Computed values

| Crystal | Case | Theory | Remark | Result |
|---|---|---|---|---|
| α-cristobalite SiO2(101) with 4.9 ≡Si-OH per nm² (one OH per surface Si bearing it) | etch step (*O)3SiF + HCl(g) → (*O)2SiClF + *OH (HCl breaking the Si-O back bond), 1.63 nm² surface cell | transition-state theory on RPBE//r²SCAN+rVV10 | r2SCAN+rVV10 missed its lab check on barriers | log10 of the rate of crossing the barrier in s⁻¹ (from the gas at 1 Torr, per free site, 25 °C) -23.6; log10 of the rate of crossing the barrier in s⁻¹ (from the gas at 1 Torr, per free site, 250 °C) -12.5; log10 of the rate of crossing the barrier in s⁻¹ (from the gas at 1 Torr, per free site, 600 °C) -6.5; log10 of the rate constant of crossing the barrier in s⁻¹ (from the adsorbed state, 25 °C) -15.9 |
| Cl-covered Si(001)-2×1 with rebonded SB steps | reaction GeH4(g) + Cl* → GeH3* + HCl(g) (exchange with a surface group; the two bonds swap partners) at a surface Si atom that is rebonded to a step, 4.73 nm² cell | transition-state theory on r²SCAN+rVV10 | not checked against measurements | log10 of the rate of crossing the barrier in s⁻¹ (from the gas at 1 Torr, per free site, 400 °C) -8.4; log10 of the rate of crossing the barrier in s⁻¹ (from the gas at 1 Torr, per free site, 600 °C) -5.6; log10 of the rate of crossing the barrier in s⁻¹ (from the gas at 1 Torr, per free site, 800 °C) -3.8; log10 of the rate of crossing the barrier in s⁻¹ (from the gas at 1 Torr, per free site, 1000 °C) -2.6; log10 of the rate constant of crossing the barrier in s⁻¹ (from the adsorbed state, 400 °C) -0.4 |
| otherwise H-covered Ge(110) | reaction SiH3Cl(g) → SiH3* + Cl* (dissociative adsorption) at two bonded surface atoms (bare Ge and bare Ge), 1.36 nm² cell | transition-state theory on r²SCAN+rVV10 | this method missed its lab check on barriers | log10 of the rate of crossing the barrier in s⁻¹ (from the gas at 1 Torr, per free site, 300 °C) 0.3; log10 of the rate of crossing the barrier in s⁻¹ (from the gas at 1 Torr, per free site, 400 °C) 0.5; log10 of the rate of crossing the barrier in s⁻¹ (from the gas at 1 Torr, per free site, 500 °C) 0.7; log10 of the rate constant of crossing the barrier in s⁻¹ (from the adsorbed state, 300 °C) 7.6; log10 of the rate constant of crossing the barrier in s⁻¹ (from the adsorbed state, 400 °C) 8.2; log10 of the rate constant of crossing the barrier in s⁻¹ (from the adsorbed state, 500 °C) 8.6 |
| H/Si(001)-(2×1) | reaction Si2H6(g) + H* → Si2H5* + H2(g) (exchange with a surface group; the molecule's Si atom gives one of its own H atoms to the leaving group, and takes the surface's) at a surface Ge atom next to Si, 2.36 nm² surface cell | transition-state theory on ωB97M-V//r²SCAN+rVV10 | not checked against measurements | log10 of the rate of crossing the barrier in s⁻¹ (from the gas at 1 Torr, per free site, 400 °C) -10.3; log10 of the rate of crossing the barrier in s⁻¹ (from the gas at 1 Torr, per free site, 600 °C) -7.1; log10 of the rate of crossing the barrier in s⁻¹ (from the gas at 1 Torr, per free site, 800 °C) -4.9; log10 of the rate of crossing the barrier in s⁻¹ (from the gas at 1 Torr, per free site, 1000 °C) -3.5; log10 of the rate constant of crossing the barrier in s⁻¹ (from the adsorbed state, 400 °C) -3.0; log10 of the rate constant of crossing the barrier in s⁻¹ (from the adsorbed state, 600 °C) 0.9 |